[r²SCAN+rVV10] Rb3Ag3Sn14Sb6 (No. 200), element: Rb: lowest phonon frequency among zone-center optical and cell-doubling modes (dispersion-corrected r2SCAN) = 22 1/cm